DFT results

Q: What does RPBE//rev-vdW-DF2 give for the reaction B2* → 2 B* on Si-terminated C54-TiSi2(111) (remark: not checked against measurements; the surface itself rearranges)?
A: The reaction energy relative to isolated adsorbed species, without coadsorbate interactions is 0.27 eV.

Task: estimate the RPBE//r2SCAN+rVV10 result for the reaction Ta(NtBu)(NMe2)3 → C10H26N4Ta* + H* (by C-H scission; Ta(NtBu)(NMe2)3 = (tert-butylimido)tris(dimethylamido)tantalum) on bare Ru(0001) (1.01 nm² cell) (remark: not checked against measurements).
Answer: reaction energy to the adsorbed products, relative to the separated reactants 0.38 eV

Task: estimate the RPBE//rev-vdW-DF2 result for the reaction step from Zn(C<sub>2</sub>H<sub>5</sub>)* and RhF<sub>6</sub>* to Zn(C<sub>2</sub>H<sub>5</sub>)F* and RhF<sub>5</sub>* on the Rh(111) facet (remark: this method puts whole depositions too far uphill).
Answer: reaction energy relative to isolated adsorbed species, without coadsorbate interactions -0.70 eV

Q: What does ωB97M-V//r2SCAN+rVV10 give for the reaction O-H* + GeCl4 → O-GeCl3* + HCl on methyl-terminated amorphous SiO<sub>2</sub> with residual OH (2.8 Si-CH<sub>3</sub> and 1.4 OH per nm²), a model of SiOCH (1.45 nm² cell) (remark: not checked against measurements; one patch of a glass that a learned potential made; the slab may have a lower form)?
A: The reaction energy to the adsorbed products, relative to the separated reactants is -0.31 eV, the overall energy change of reaction from isolated reactants to isolated products is -0.02 eV and the byproduct desorption energy, E<sub>des</sub> is 0.29 eV.

Task: estimate the RPBE//rev-vdW-DF2 result for MoO<sub>2</sub>(NH<sub>3</sub>)* → MoO<sub>2</sub>* + NH<sub>3</sub>* on the Mo/N-terminated β-Mo<sub>2</sub>N(001) surface (remark: this method puts whole depositions too far uphill; the program warned about an electronic state).
Answer: reaction energy relative to isolated adsorbed species, without coadsorbate interactions -0.01 eV

Q: What does optB88-vdW//r2SCAN+rVV10 give for the reaction [C2H3O2]* + MoOF4 → F* + [C2H3O2]MoOF3* at a full inhibitor layer of acetic acid (bound by AcOH → C2H3O2* + ½ H2; 7.4 per nm²) on bare (110) face of tungsten (1.48 nm² cell) (remark: not checked against measurements)?
A: The reaction energy to the adsorbed products, relative to the separated reactants is 0.13 eV.

Q: What does r2SCAN+rVV10 give for the reaction C2H3O2* + H2 → AcOH + H* at a full inhibitor layer of acetic acid (bound by AcOH + OH* → C2H3O2* + H2O; 6.7 per nm²) on amorphous HfO<sub>2</sub> with 6.7 OH/nm² (1.19 nm² cell) (remark: this method missed its lab check on layers' densities and losses; one patch of a glass that a learned potential made)?
A: The reaction energy to the adsorbed products, relative to the separated reactants is 1.87 eV, the overall energy change of reaction from isolated reactants to isolated products is 2.56 eV and the byproduct desorption energy, E<sub>des</sub> is 0.69 eV.

Task: estimate the r2SCAN+rVV10//rev-vdW-DF2 result for the elementary step Al(CH3)Cl2* + * → AlCl2* + CH3* on Mo(111) (remark: this method puts whole depositions too far uphill).
Answer: reaction energy relative to isolated adsorbed species, without coadsorbate interactions 0.12 eV

Task: estimate the r2SCAN+rVV10 result for the ligand transfer F* + Al(CH3)3 → CH3* + AlF(CH3)2, which hands CH3 to a top La atom (originally bonded to 9 F) on LaF3(0001) (1.33 nm² cell) (remark: not checked against measurements; the ligand ends on another atom).
Answer: ΔE<sub>r</sub> from isolated reactants to desorbed products 0.87 eV and reaction energy of the product desorption step 1.22 eV

Task: estimate the r2SCAN+rVV10//rev-vdW-DF2 result for the reaction AlH2Br* → AlHBr* + H* on Al/Sc-terminated Al3Sc(111) (remark: this method puts whole depositions too far uphill).
Answer: reaction energy relative to isolated adsorbed species, without coadsorbate interactions -0.52 eV

Task: estimate the RPBE//rev-vdW-DF2 result for the reaction Ti(C2H4)CpCl2* → TiCpCl2* + C2H4* on Al-terminated Al3Ti(110) (remark: this method puts whole depositions too far uphill).
Answer: reaction energy relative to isolated adsorbed species, without coadsorbate interactions -0.79 eV

Task: estimate the rev-vdW-DF2 result for CH<sub>2</sub>C(O)CHC(CH<sub>2</sub>)O* dissociation into CH<sub>2</sub>CCHC(CH<sub>2</sub>)O* + O* on ScSi(010) (Sc/Si termination, c < a < b setting) (remark: not checked against measurements; the program warned about an electronic state).
Answer: reaction energy relative to isolated adsorbed species, without coadsorbate interactions 0.09 eV